Ru(cymene) adsorbed on Ru(10-11), cymene: p-cymene by rev-vdW-DF2 → nearest-neighbour distance from adsorbate Ru to surface Ru 2.54 angstrom, maximum Ru–C bond distance in the adsorbate 2.33 angstrom, longest intra-adsorbate C-C bond length 1.53 angstrom
amorphous InGaZnO4 quenched at 3 K/ps, Zn atom (bonded to 5 O; 2.92 Å from the defect) at an O vacancy holding one H (charge -1; as H on metal; the missing O was bonded to 2 In, 1 Ga and 1 Zn; nearest metals In at 1.3 Å, In at 2.1 Å, Ga at 2.3 Å, Zn at 2.7 Å and Ga at 3.4 Å) by LAK on r2SCAN geometries (remark: such values missed their lab check; a learned potential made the glass; metals trap two of the electrons, and in HSE06 such forms are almost never as stable as charge +1) → ⁶⁷Zn C_Q -26.8 MHz
uncovered (110) face of tungsten, C atom (in C2H6N; bonded to 3 H and N; one of 2 alike) of reacted Ta(NMe2)5 (split into C8H24N4Ta (on W) and C2H6N (on W)), θ = 0.88 nm⁻² by r2SCAN+rVV10 (remark: other products may be lower) → shortest C-H bond distance 1.09 angstrom, d_max(C–H) 1.11 angstrom, interatomic distance between bonded C and N atoms 1.47 angstrom, height above the topmost non-hydrogen atom of the adsorbate-free surface 2.6 angstrom
3C-SiC (space group F-43m), Fe(C) defect, q = 0, Fe displaced into an interstitial–vacancy-like geometry, n_def = 1 × 10²⁰ cm⁻³ by r2SCAN + T-matrix and Boltzmann transport (remark: this method missed its lab check) → mean defect scattering rate of 2 THz phonons 0.93 ns⁻¹, mean defect scattering rate of 3 THz phonons 17 ns⁻¹, mean defect scattering rate of 4 THz phonons 190 ns⁻¹, mean defect scattering rate of 6 THz phonons 180 ns⁻¹, mean defect scattering rate of 8 THz phonons 160 ns⁻¹, mean defect scattering rate of 12 THz phonons 150 ns⁻¹